Simulation summary

At the r2SCAN level, ordered Mg$_{0.75}$Zn$_{0.25}$Ga (Immm, No. 71) shows an average DOS within approximately ±0.2 eV of the Fermi level of 0.322 states/eV per atom.
According to r2SCAN+rVV10, a slab model of the (110) surface of NbO (≈10 Å thick, Nb → Ta substitution at the outermost Nb sites) has an average DOS within approximately ±0.2 eV of the Fermi level of 0.524 states/eV per atom.
At the GAM level, Hf$_{2}$TaGe$_{2}$ (P4/mbm, No. 127) shows an average DOS within approximately ±0.2 eV of the Fermi level of 0.380 states/eV per atom.
According to HSE06, the Nb$_{2}$RuAl$_{3}$ (10$\bar{1}$0) surface (P6$_{3}$/mmc, No. 194) (8.9 Å thick layer) has an average DOS within approximately ±0.2 eV of the Fermi level of 0.461 states/eV per atom.
At the PBEsol level, a (110) film of ZrAuGa (about 13 Å thick, with In for the outermost Ga) shows an average DOS within approximately ±0.2 eV of the Fermi level of 0.662 states/eV per atom.
According to r2SCAN, the Cs$_{2}$TaBr$_{2}$I$_{4}$ (110) surface (C2/m, No. 12) (6.4 Å thick layer) has an average DOS within approximately ±0.2 eV of the Fermi level of 1.051 states/eV per atom.
According to r2SCAN+rVV10, the CaPtAs (11$\bar{2}$0) surface (P$\bar{6}$m2, No. 187) (10.5 Å thick layer) has an average DOS within approximately ±0.2 eV of the Fermi level of 0.360 states/eV per atom.
At the WC level, the CoRhAs$_{2}$ (010) surface (P2$_{1}$/m, No. 11) (5.3 Å thick layer) (remark: doubtful) shows an average DOS within approximately ±0.2 eV of the Fermi level of 0.692 states/eV per atom.
At the r2SCAN level, the MgSc$_{2}$Co (110) surface (P4/mmm, No. 123) (8.8 Å thick layer) shows an average DOS within approximately ±0.2 eV of the Fermi level of 0.454 states/eV per atom, a spin polarization around the Fermi energy of 24.62 % and a largest on-site spin moment of 1.195 Bohr magnetons.
According to BEEF-vdW, the LaRh$_{4}$Ge$_{2}$ (100) surface (P4$_{2}$/mnm, No. 136) (11.6 Å thick layer) has an average DOS within approximately ±0.2 eV of the Fermi level of 0.679 states/eV per atom.
According to r2SCAN+SOC, CaCu2As2 (P4/nmm) has an average DOS within approximately ±0.2 eV of the Fermi level of 0.279 states/eV per atom.
According to HSE03, Pd$_{6}$CuAl$_{2}$ (Fmmm, No. 69) has an average DOS within approximately ±0.2 eV of the Fermi level of 0.262 states/eV per atom.
According to PBEsol, Hf$_{4}$NbC$_{2}$N$_{3}$ (I4mm, No. 107) has an average DOS within approximately ±0.2 eV of the Fermi level of 0.308 states/eV per atom, an arithmetic mean of the Voigt and Reuss shear moduli of 181.5 GPa, an E$_{VRH}$ of 447.5 GPa, an elastic tensor component C$_{11}$ of 521.1 GPa, an elastic tensor component C$_{12}$ of 220.0 GPa and an elastic tensor component C$_{13}$ of 107.9 GPa.
According to r2SCAN+SOC, the BaRuZnP (100) surface (P4/nmm, No. 129) (5.9 Å thick layer) has an average DOS within approximately ±0.2 eV of the Fermi level of 0.612 states/eV per atom.
According to LDA, Ir2PtNiAl4 (P4mm) has an average DOS within approximately ±0.2 eV of the Fermi level of 0.265 states/eV per atom.
According to v2-sregTM, Mg$_{2}$La$_{3}$Pt$_{2}$AuIn (Amm2, No. 38) has an average DOS within approximately ±0.2 eV of the Fermi level of 0.704 states/eV per atom.
At the LDA level, Y$_{2}$AgSe (Cmcm, No. 63) shows an average DOS within approximately ±0.2 eV of the Fermi level of 0.566 states/eV per atom.
According to MS1, the Au$_{5}$Ag$_{4}$Ge (101) surface (P4/mmm, No. 123) (11.4 Å thick layer) has an average DOS within approximately ±0.2 eV of the Fermi level of 0.322 states/eV per atom.
At the PBEsol level, a slab model of the (100) surface of LaRhSb$_{2}$ (film thickness ~13 Å, plane indexed on the ordered lattice, Sm replacing the outermost La atoms) shows an average DOS within approximately ±0.2 eV of the Fermi level of 1.339 states/eV per atom, a spin polarization around the Fermi energy of 54.93 % and a largest on-site spin moment of 5.670 Bohr magnetons.
According to BLYP, the FePd$_{3}$ (100) surface (I4/mmm, No. 139) (5.8 Å thick layer) has an average DOS within approximately ±0.2 eV of the Fermi level of 0.973 states/eV per atom, a spin polarization around the Fermi energy of -58.01 % and a largest on-site spin moment of 3.403 Bohr magnetons.
According to HSE06, the Ca$_{3}$RhGa$_{3}$Ge$_{2}$ (10$\bar{1}$0) surface (P$\bar{6}$2m, No. 189) (17.8 Å thick layer) has an average DOS within approximately ±0.2 eV of the Fermi level of 0.482 states/eV per atom.
At the PBEsol level, the Ca$_{3}$PdIn$_{3}$Sn$_{2}$ (10$\bar{1}$0) surface (P$\bar{6}$2m, No. 189) (19.6 Å thick layer) (remark: doubtful) shows an average DOS within approximately ±0.2 eV of the Fermi level of 0.456 states/eV per atom.
According to HSE06, Ba$_{2}$PtAs$_{2}$ (C2/m, No. 12) has an average DOS within approximately ±0.2 eV of the Fermi level of 0.320 states/eV per atom.
According to r2SCAN, the (101) surface of Sr3Ti2O6 (I4/mmm) (11.5 Å film) has an average DOS within approximately ±0.2 eV of the Fermi level of 0.394 states/eV per atom.
At the mBEEF level, MoNi2Cu (P4/mmm) shows an average DOS within approximately ±0.2 eV of the Fermi level of 0.709 states/eV per atom and an avg. Fermi velocity v$_{F}$ of 3.779 10⁵ m/s.
According to PBEsol+SOC, CaCoMnGe$_{2}$ (I$\bar{4}$m2, No. 119) has an average DOS within approximately ±0.2 eV of the Fermi level of 0.514 states/eV per atom, a largest on-site spin moment of 2.413 Bohr magnetons and a magnitude of the largest atomic orbital magnetic moment of 0.022 Bohr magnetons.
According to PBEsol, the CaCuIn (10$\bar{1}$0) surface (P$\bar{6}$2m, No. 189) (19.1 Å thick layer) (remark: doubtful) has an average DOS within approximately ±0.2 eV of the Fermi level of 0.547 states/eV per atom.
According to vdW-DF2, the Sc$_{3}$NiAl$_{3}$Si$_{2}$ (10$\bar{1}$0) surface (P$\bar{6}$2m, No. 189) (5.7 Å thick layer) has an average DOS within approximately ±0.2 eV of the Fermi level of 0.437 states/eV per atom.
According to r2SCAN, YHfIr2 (P4/mmm) has an average DOS within approximately ±0.2 eV of the Fermi level of 0.557 states/eV per atom and an avg. Fermi velocity v$_{F}$ of 4.012 10⁵ m/s.
According to HISS, the ordered Sr$_{0.5}$Ca$_{1.5}$Zn (110) surface (P4mm, No. 99) (5.3 Å thick layer) (remark: doubtful) has an average DOS within approximately ±0.2 eV of the Fermi level of 0.904 states/eV per atom.
According to PBEsol, the (100) surface of Nb8In (I4/mmm) (19.7 Å film) has an average DOS within approximately ±0.2 eV of the Fermi level of 1.052 states/eV per atom.
According to r2SCAN, Y$_{2}$PdAuAl$_{4}$ (Amm2, No. 38) has an average DOS within approximately ±0.2 eV of the Fermi level of 0.239 states/eV per atom.